Simulation summary

r2SCAN gives Ti6BeSb2 in P-62m an absorption of a small sphere in water (400 to 700 nm) of 14 μm²/μm³ and an absorption of a small sphere in water (700 to 1350 nm) of 4.6 μm²/μm³.